Calculated properties

formula & symmetry & case & method & remark & result \\
\hline
ordered Ge$_{0.75}$Si$_{0.25}$ & No. 186 & (0001) biaxial strain, ε = -0.8% & MACE-MPA-0 (machine-learned potential) & - & softest optical mode frequency at q = 0 (negative if unstable) 57.95 cm^-1 \\
Pb2ZrTiO6 & P4/mmm & - & LDA & - & softest optical mode frequency at q = 0 (negative if unstable) -196.4 cm^-1 \\
Ti4Cr2CN & P-3m1 & - & optB88-vdW & - & magnetization M 0.5 μ_B/atom \\
L12 AgPt$_{3}$ & - & - & MACE-MPA-0 (machine-learned potential) & - & ΔH$_{f}$ 0.1 eV/atom \\
Zr3TiN4 & Imma & - & r2SCAN & - & cell volume per atom 12 Å3/atom \\
LaFeNi$_{4}$ & No. 187 & - & WC & - & magnetization M 0.6 μ_B/atom \\
ordered GaSe$_{0.5}$S$_{0.5}$ & No. 156 & (0001) biaxial strain, ε = -3% & optB88-vdW & - & harmonic mean of the directional hole effective masses 0.352 m_0 \\
Cd$_{2}$Ga$_{2}$O$_{5}$ & No. 164 & at a pressure of 6 GPa & LDA & without LO-TO splitting & highest optical phonon frequency at Γ 560 cm^-1 \\